DFT results

Crystal & Symmetry & System & Theory & Remark & Net magnetic moment [μB/atom] \\
\hline
CoPtCu5 & R3m & +2.4% biaxial strain in the (0001) plane & GGA-PBEsol & - & 0.2 \\
K2MnS2 & Ibam & -1.5% uniaxial strain along [100] & r2SCAN meta-GGA & - & 1.0 \\
FrCrTe2 & R-3m & - & HSE06 hybrid DFT & - & 0.8 \\
La2MnAlO6 & P4/mmm & - & GGA-PBEsol & - & 0.3 \\
FeF4 & I-42m & - & HSE06+D3(BJ) & - & 0.8 \\
In3TiSn2O6 & C2/c & - & HSE06 hybrid DFT & - & 0.1 \\
NiCuPt & Imma & at 4.5 GPa & GGA-PBEsol & - & 0.2 \\
ScAgCu2F8 & I-4 & +3.6% biaxial strain in the (001) plane, other dimensions held & HSE06 hybrid DFT & - & 0.2 \\
GdAu6Si2 & P4/mmm & - & HSE06 hybrid DFT & - & 0.8 \\
CdCr2VO6 & R3 & +2% uniaxial strain along [11-20] & r2SCAN meta-GGA & - & 0.7 \\
Cs2LiCrH6 & P-3m1 & spins alternating (10-11) planes & ωB97X & - & 0.0 \\
MgPbMn2Te4 & R3m & on the lattice of MgHgMn2Te4 & GGA-PBEsol & - & 1.2 \\
ZrMnGaC & P-6m2 & - & r2SCAN meta-GGA & - & 0.4 \\
VClBr3 & Pmn21 & at 1 GPa & r2SCAN+D3(BJ) & - & 0.2 \\
DyTlSe2 & R-3m & - & HISS & doubtful: the run may have ended in a false, metastable or unconverged electronic or spin state & 1.2 \\
half-Heusler ErNiSb & F-43m & +1% biaxial strain in the (110) plane & HSE12s & - & 1.0 \\